DFT results

* Li2CeYF8 in I-4: r2SCAN+U shifted to the HSE06 gap refractive index at long wavelengths 1.47, electronic permittivity 2.16, refractive index at 589 nm 1.47, birefringence at long wavelengths 0.017, birefringence at 589 nm 0.018, Abbe number 110
* Ag3SiSe4 in Pmn2_1: HSE06 computed band gap 0.00 eV
* Sr4CuRu3O12 in Im-3m: r2SCAN energy of formation -1.97 eV/atom
* RbSnIO6 in P6_322: r2SCAN electrons per atom (filled shells, Rb 4p) 6.0, band centre from the valence band top (filled shells, Rb 4p) -7.61 eV, electrons per atom (filled shells, Sn 5s) 0.7, band centre from the valence band top (filled shells, Sn 5s) -6.17 eV, electrons per atom (filled shells, Sn 5p) 0.9, band centre from the valence band top (filled shells, Sn 5p) -3.64 eV
* C4H10O2SSn in Pnma: r2SCAN+rVV10 density 2.06 g/cm³
* Ti4Ir5Ga in P4/mmm: r2SCAN field gradient Vzz (Ga) -2.23 ×10²¹ V/m², field gradient's asymmetry (Ga) 0.00, quadrupole coupling size (Ga) 9.24 MHz, highest NQR line (Ga) 4.62 MHz
* YCo6P4 in P-6m2: r2SCAN field gradient Vzz (Y) -4.36 ×10²¹ V/m², field gradient's asymmetry (Y) 0.05
* Na3Sm2SbTe6 in C2/m: r2SCAN+rVV10 energy of formation -1.23 eV/atom
* RbK2NaBr4 in Cmcm: r2SCAN+rVV10 hole mass (along c) 3.5 m_e, hole mass (along a) 12 m_e
* NaTiVS4 in Cm: r2SCAN mean Bader basin volume (Na) 9.9 Å³, mean Bader basin volume (Ti) 8.8 Å³, mean Bader basin volume (V) 9.4 Å³, mean Bader basin volume (S) 27.9 Å³
* La3CuAg2In3 in P-62m: r2SCAN quadrupole coupling size (In) 125 MHz, highest NQR line (In) 20.7 MHz
* In3Te2Se2 in C2/m: r2SCAN+rVV10 absorption of a small sphere in water (400 to 700 nm) 8.8 μm²/μm³, absorption of a small sphere in water (700 to 1350 nm) 8.0 μm²/μm³
* Y6Si2C in P2_1/c: r2SCAN electrons per atom (filled shells, Y 4d) 2.0, band centre from the Fermi level (filled shells, Y 4d) -1.83 eV, electrons per atom (filled shells, Si 3p) 3.3, band centre from the Fermi level (filled shells, Si 3p) -2.18 eV, electrons per atom (filled shells, C 2p) 3.3, band centre from the Fermi level (filled shells, C 2p) -2.28 eV
* Mg3Rh2In2 in R-3m: r2SCAN mean Bader basin volume (Mg) 6.5 Å³, mean Bader basin volume (Rh) 30.6 Å³, mean Bader basin volume (In) 23.8 Å³
* C14 CaAl2 in P63/mmc: r2SCAN reflectance (450 nm) 61 %, reflectance (550 nm) 57 %, reflectance (633 nm) 56 %, reflectance (650 nm) 57 %
* MgPd2Al in P4/mmm: r2SCAN nearest neighbours (Pd–Al) 2.61 Å, nearest neighbours (Mg–Pd) 2.78 Å
* RbNa2Cu3As2 in R-3m: r2SCAN mean Bader basin volume (Rb) 26.7 Å³, mean Bader basin volume (Na) 10.2 Å³, mean Bader basin volume (Cu) 18.8 Å³, mean Bader basin volume (As) 34.6 Å³
* C3H9N3O2 in P2_12_12_1: r2SCAN + spin-orbit coupling valence spin splitting 0.00 meV, conduction spin splitting 0.00 meV
* TlCu2(SeO3)2 in P-1: r2SCAN computed band gap with spin-orbit coupling 0.00 eV
* Ca2CrO3(PO4) in Cm: r2SCAN+U shifted to the HSE06 gap refractive index at 589 nm (at 33° from a) 1.78, refractive index at 589 nm (along b) 1.85, refractive index at 589 nm (at 45° from c) 1.86
* NaIrCl6 in C2/c: r2SCAN+rVV10 mean electron mass 4.60 m_e
* Ca3Al4Si2 in C2/m: r2SCAN unscreened plasma energy of free electrons 3.06 eV, least unscreened plasma energy over polarisations 2.76 eV, lowest plasmon 13.25 eV, sunlight absorbed by an opaque piece 55 %, daylight through a 10 nm film 26 %, width of hyperbolic range 0.00 eV
* La2SiAs in Cmcm: r2SCAN+rVV10 energy of formation -1.29 eV/atom
* MnPd4Au in Cmmm: r2SCAN mean Bader charge (Mn) 1.03 e, mean Bader charge (Pd) -0.15 e, mean Bader charge (Au) -0.45 e
* IrZn in C2/m, 193Ir nuclear gamma resonance (NGR) spectrum: r2SCAN isomer shift against Ir metal (Ir) -0.21 mm/s
* indium gallium zinc oxide (ZnInGaO4) in Cmcm: r2SCAN elastic constant (C11) 251 GPa, elastic constant (C12) 89.5 GPa, elastic constant (C13) 75.7 GPa, elastic constant (C22) 313 GPa, elastic constant (C23) 170 GPa, elastic constant (C33) 328 GPa
* Ba8Mn8O21 in Pm: HSE06 computed band gap 2.52 eV
* C30H26CuN4O4 in P-1: r2SCAN+rVV10 shifted to the HSE06 gap onset of direct absorption at 1 per μm 4.24 eV, computed onset above band gap 0.48 eV, onset of direct absorption at 10 per μm 5.39 eV, direct absorption at 589 nm 0.00 per μm, efficiency of an ideal solar cell 0.5 μm thick by direct absorption 0.0 %
* Zr2Cu3AuAl2 in P3m1: r2SCAN energy of formation -0.45 eV/atom
* C6H4Ag2N8 in Pna21: HSE06 computed least direct gap 3.02 eV, computed band gap with spin-orbit coupling 2.82 eV
* LiBaScCl6 in P-31c: r2SCAN+rVV10 energy above hull 33 meV/atom, cohesive energy 4.34 eV/atom, density 2.74 g/cm³
* U2Pu3O10 in C2/m: r2SCAN+U energy of formation -3.65 eV/atom